AuCuBa2As2 [C2/m] / GAM / density of states within about 0.4 eV of the Fermi level 0.161 states/eV per atom
Co7Zr4Ge6 [Im-3m], Ni_Co (6-fold site), 1 in 14 / GGA-PBEsol / density of states within about 0.4 eV of the Fermi level 0.585 states/eV per atom
ZnCa2NSb [P21/m] / r²SCAN / density 4.284 g/cm³ / mean distance to the nearest neighbour 2.240 Å / lattice constant a 6.890 Å / lattice constant b 4.023 Å / lattice constant c 8.278 Å / β of the conventional cell 108.1 °
MgC2 [P42/mnm], Ba substituting for Mg, 1 in 8 / SevenNet-l3i5 (machine-learned potential) / substitution energy 0.7 eV
Sc2RuCo [P4/mmm], (110) surface, 4.4 Å film / PBEsol+SOC (remark: doubtful: it includes the strain energy of another functional's geometry) / surface energy 1.9 J/m²
Zn5Au2Ca (100) surface [Immm], 9.5 Å film / GGA-PBEsol / density of states within about 0.2 eV of the Fermi level 0.444 states/eV per atom
CdMg2Se3 [Cc], As_Se (site 3 of 3), 5.56% As / optB88-vdW / net spin moment of the cell 0.999 μB / largest spin moment on one atom 0.280 μB
RuCu [P-6m2] / r²SCAN+rVV10 / density of states within about 0.2 eV of the Fermi level 1.184 states/eV per atom / mean Fermi velocity 3.785 10⁵ m/s
TaNb2W2Si10 [Fmmm], (010) surface, 8.0 Å film / GGA-PBEsol / surface energy 2.3 J/m²
CuNi3 (100) surface [Imm2], 4.9 Å film / EAM (force field) / surface energy 3.2 J/m²
PbLaSbO6 (11-20) surface [P312], 5.5 Å film / WC (remark: doubtful: it includes the strain energy of another functional's geometry) / surface energy 1.0 J/m²
B2 AlCo, vanadium-on-cobalt substitution, 1 in 16 / MACE-MPA-0 (machine-learned potential) / substitution energy 1.5 eV
BiZnFr (11-20) surface [P-6m2], 4.7 Å film / optPBE-vdW (remark: doubtful: it includes the strain energy of another functional's geometry) / surface energy 0.3 J/m²
BiSrF5 (010) surface [C2/c], 8.0 Å film / WC / electron affinity 1.8 eV
Ni4TiMg [F-43m], Co_Ni, 1 in 16 / r²SCAN+rVV10 / substitution energy 0.5 eV
NbTa2 [I4/mmm], O_i^×, 27-atom cell / HSE / density of states within about 0.4 eV of the Fermi level 0.930 states/eV per atom
Al7GaP4As4 [P1] / DFT-LDA / theoretical widest gap near the Fermi level 1.320 eV / theoretical gap between filled and empty levels 1.320 eV
Zr3HfCN3 [P4mm] / PET-OMat-S (machine-learned potential) / shear modulus (Hill average) 146.7 GPa / Young's modulus (Hill average) 364.0 GPa / elastic constant C11 424.1 GPa / elastic constant C12 173.2 GPa / elastic constant C13 107.0 GPa / elastic constant C33 480.4 GPa
Ni3Pd2GeSi3 (010) surface [Amm2], 5.4 Å film / vdW-DF3-opt2 / work function 5.1 eV
CrTa3Ti4N6 [C2/m] / PET-OMat-S (machine-learned potential) / transverse speed of sound in a polycrystal 3.934 km/s / elastic Debye temperature 583.6 K
Al2Rh6B (111) surface [Fm-3m], 4.5 Å film / r²SCAN / density of states within about 0.2 eV of the Fermi level 1.260 states/eV per atom
MgHN (110) surface [Ama2], 3.5 Å film / HISS / theoretical smallest direct gap 3.717 eV
SnPb4S3Se2 (010) surface [Cm], 6.3 Å film / HSE / surface energy 0.4 J/m²
VSiSb [P4/nmm] / GGA-PBEsol / density of states within about 0.2 eV of the Fermi level 0.247 states/eV per atom / shear modulus (Hill average) 115.3 GPa / Young's modulus (Hill average) 272.2 GPa / elastic constant C11 273.6 GPa / elastic constant C12 95.60 GPa / elastic constant C13 69.31 GPa